formula, system, functional, remark, ¹⁷O quadrupole coupling C_Q (eQV_zz/h) [MHz], electric-field-gradient (EFG) asymmetry η
amorphous InGaZnO4 of low density (5.53 g/cm³), "O atom (bonded to 2 In, 1 Ga and 1 Zn; 3.34 Å from the defect) at interstitial H (charge -1; as a hydroxyl; nearest metals In at 2.6 Å, Ga at 2.6 Å, Ga at 3.1 Å, In at 3.3 Å and Ga at 3.4 Å)", DFT-r2SCAN, "such values missed their lab check; a learned potential made the glass; metals trap two of the electrons, and in HSE06 such forms are almost never as stable as charge +1; the sign means little, as η is near 1", -2.63, 0.97